Calculated properties

Compound & Functional & Remark & Gibbs adsorption energy within the harmonic approximation at 200 °C and 10 Pa [eV] & Gibbs adsorption energy within the harmonic approximation at 300 °C and 10 Pa [eV] & Gibbs adsorption energy within the harmonic approximation at 400 °C and 10 Pa [eV] \\
\hline
CF2CCHC(CF2)OH adsorbed on Al/Cu-terminated θ-CuAl2(101) & RPBE//rev-vdW-DF2 & the same calculation in rev-vdW-DF2 missed its lab check on binding energies & 0.60 & 0.91 & 1.22 \\
SiF$_{3}$N(CH$_{3}$)$_{2}$(ads) on the mixed Ni–Si termination of NiSi(010) (unit cell edges b < a < c) & r²SCAN+rVV10//rev-vdW-DF2 & the same calculation in rev-vdW-DF2 missed its lab check on binding energies & 0.57 & 0.84 & 1.11 \\
AlH(N(CH$_{3}$)$_{2}$)2 adsorbed on Al-terminated NiAl(100) & optB88-vdW//rev-vdW-DF2 & the same calculation in rev-vdW-DF2 missed its lab check on binding energies & -1.96 & -1.64 & -1.32 \\